Task: estimate the SCAN+rVV10 result for the point defect Ra_Cs in CsBF4 (cesium tetrafluoroborate) (Pnma) (1-in-4 replacement) (remark: doubtful).
Answer: net spin magnetic moment per cell 0.500 Bohr magnetons and largest single-site spin moment (m_max) 0.061 Bohr magnetons

Task: estimate the r2SCAN+D3(BJ)-ATM result for the point defect V_F^× (7-fold site) in ordered Ba0.8Ca0.2F2 (I4/m) (calculated in a cell of 30 atoms).
Answer: net spin magnetic moment per cell 1 Bohr magnetons and largest single-site spin moment (m_max) 0.042 Bohr magnetons

Task: estimate the PBEsol+D3(BJ) result for the point defect N_O (site 1 of 2) in LuH2O2Cl (Pnma) (1-in-16 replacement).
Answer: net spin magnetic moment per cell 1 Bohr magnetons and largest single-site spin moment (m_max) 0.704 Bohr magnetons

Q: What does DFT-LDA give for the point defect Mn_Cu in Cu2GaAlTe4 (I-42m) (1-in-8 replacement) (remark: doubtful: the moment doesn't fit the electron count, so bands are partly filled on this k-mesh)?
A: The net spin magnetic moment per cell is 4.75 Bohr magnetons and the largest single-site spin moment (m_max) is 4.392 Bohr magnetons.

Task: estimate the DFT (PBEsol) result for the point defect Sn_Ga in NaGaGeO4 (I-4) (1-in-5 replacement) (remark: doubtful: the moment doesn't fit the electron count, so bands are partly filled on this k-mesh).
Answer: net spin magnetic moment per cell 0.630 Bohr magnetons and largest single-site spin moment (m_max) 0.074 Bohr magnetons

Q: What does HISS give for the point defect Si_C (site 5 of 6) in Cr3Ta2NbC6 (P3m1) (1-in-24 replacement)?
A: The net spin magnetic moment per cell is 24.43 Bohr magnetons and the largest single-site spin moment (m_max) is 2.472 Bohr magnetons.

Q: What does DFT (PBEsol) give for Bi substituting for Te (4-fold site) in K6InTe4Cl (P63mc) (1 in 16)?
A: The net spin magnetic moment per cell is 1 Bohr magnetons and the largest single-site spin moment (m_max) is 0.331 Bohr magnetons.

Task: estimate the DFT (PBEsol) result for a substitutional vanadium impurity at the yttrium site in fergusonite yttrium niobate (1-in-8 replacement).
Answer: net spin magnetic moment per cell 2 Bohr magnetons and largest single-site spin moment (m_max) 1.619 Bohr magnetons